Simulation summary

Within HSE06, the (Sc_Ga + Fe_Ga) complex in GaN (charge 0, spin 5/2, about C1 symmetry, nucleus: Ga with 4 N at 1.94 to 1.96 Å, 3.2 Å from the atom with the most spin) (remark: the isotropic part lacks core polarization) is found to have an A_iso(⁶⁹Ga) of 6.95 MHz and a b(⁶⁹Ga) (axial hf term, A∥ = a + 2b) of 1.14 MHz.